DFT results

r²SCAN+rVV10 run on RbKSrCl4 (space group I4mm) finished: average electron effective mass = 0.48 m_e
r²SCAN+rVV10 run on orthorhombic UBaTl2Cl8 (space group Pmmm) finished: average electron effective mass = 33.00 m_e
r²SCAN run on orthorhombic NH4ZrSnF7 (space group Pmna) finished: average electron effective mass = 12.00 m_e
r²SCAN+rVV10 run on rhombohedral PuY3K4Se8 (space group R-3m) finished: average electron effective mass = 9.20 m_e